First-principles data

## BePb2Si2O7 (P42/mnm, no. 136)
r2SCAN results
mean atomic volume: 13.0 A^3/atom

## PdZn28O30 (Cm, no. 8)
HSE06 results
mean atomic volume: 11.9 A^3/atom

## RbB4CN3 (C2/c)
r2SCAN results
mean atomic volume: 14.3 A^3/atom

## AlTi2Hf (Cmcm, no. 63)
r2SCAN results
mean atomic volume: 17.9 A^3/atom

## W3Te2Se4 (Cm, no. 8)
r2SCAN+rVV10 results
mean atomic volume: 22.6 A^3/atom

## LiGeB6 (Cmce)
r2SCAN+rVV10 results
mean atomic volume: 9.0 A^3/atom

## Zn2Al4Cr3Te12 (C2/m)
r2SCAN+rVV10 results
mean atomic volume: 29.4 A^3/atom

## HgOS (R3, no. 146)
r2SCAN+rVV10 results
mean atomic volume: 19.5 A^3/atom